Calculated properties

1. excess Ir atom in non-crystalline Na<sub>2</sub>Si<sub>2</sub>O<sub>5</sub>, net charge -1, Fermi energy at midgap, cell average over ground-state sites: r2SCAN+rVV10 on r2SCAN geometries (remark: not checked against measurements; a learned potential made the glass) incorporation energy with respect to bulk Ir 4.80 eV, solution energy referenced to the isolated Ir atom -2.77 eV
2. Mo(110) (clean surface), N atom (in C8H21N2Si; bonded to H, C and Si, and to Mo of the surface; one of 2 alike) of reacted SiH2(NHtBu)2 (split into C8H21N2Si (on Mo) and H (on Mo)), surface concentration Γ = 0.65 nm⁻²: PBEsol ΔSCF on r2SCAN+rVV10 geometries (remark: not checked against measurements; other products may be lower) core-level N 1s binding-energy shift (relative to N bonded to H, C and Si in gaseous SiH2(NHtBu)2, after adding the adsorbate-free surface's work function) -0.23 eV
3. 4-atom Pd cluster on a free-standing MoS<sub>2</sub> monolayer with 1/16 of the top-layer S atoms removed, most favorable adsorption geometry found, cluster unreacted with the surface: r2SCAN+rVV10 (remark: this method missed its lab check; the flat form isn't level) average binding energy per atom of the supported cluster, free-atom reference (positive = bound) 3.35 eV
4. amorphous In-Zn oxide (In:Zn = 1:5), Zn atom (bonded to 3 O; to 4 O without the defect; 2.43 Å from the defect) at interstitial H (charge -1; as a hydroxyl; nearest metals Zn at 2.4 Å, Zn at 2.4 Å, Zn at 2.4 Å, Zn at 2.6 Å and Zn at 2.7 Å): r2SCAN meta-GGA (remark: such values missed their lab check; a learned potential made the glass; metals trap two of the electrons, and in HSE06 such forms are almost never as stable as charge +1; includes a lasting rearrangement of the glass) ⁶⁷Zn quadrupolar coupling constant C_Q 24.0 MHz, EFG tensor asymmetry 0.44
5. hydrogen-terminated silicon (110) with one hydrogen atom on every surface atom, band of the bend of SiH bonded to three Si (8 modes per cell) at the reacting site after the step Si-H* + MoO2Cl2 → Si-MoO2Cl* + HCl, supercell cross-section 1.3 nm²: r2SCAN+rVV10 (remark: not checked against measurements; the product may have lower forms) infrared intensity I<sub>⊥</sub> (per cell, field perpendicular to the surface plane) 4.1 km/mol
6. the reaction SiH3CH3* → SiH2CH3* + H* on Si-terminated tetragonal MoSi2(112) precovered with 4.0 PF3 per nm², 1.24 nm² cell: r2SCAN+rVV10//rev-vdW-DF2 (remark: the same calculation in rev-vdW-DF2 missed its lab check on clean surfaces' barriers; the layer has a lower arrangement that the search missed; the surface itself rearranges; counts from the reactant's rearranged layer; the top may be too high, as its layer is in a higher form than the reactant's; the search may have missed a lower arrangement of the layer; only an estimate, as no saddle converged; it binds differently on the clean surface) coverage-induced shift of the transition-state energy from its clean-surface value, both relative to the gas phase 0.26 eV
7. clean Si-Co-Si trilayer-terminated CoSi<sub>2</sub>(111), N atom (bonded to 2 C and Al, and to Si of the surface; one of 2 alike) of intact adsorbed Al(NMe2)3, surface concentration Γ = 0.91 nm⁻²: PBEsol ΔSCF on r2SCAN+rVV10 geometries (remark: its lab check passed, but had no case like this) E<sub>B</sub>(N 1s) (E<sub>F</sub> = 0, calibrated to one experimental line) 399.14 eV
8. gas-phase EI fragmentation pathway TaF<sub>5</sub>(PH<sub>3</sub>) + e⁻ → [TaF<sub>5</sub>]⁺ + PH<sub>3</sub> + 2e⁻: CCSD(T)//ωB97X-D3(BJ) (remark: not checked against measurements) 0 K thermochemical threshold energy 14.02 eV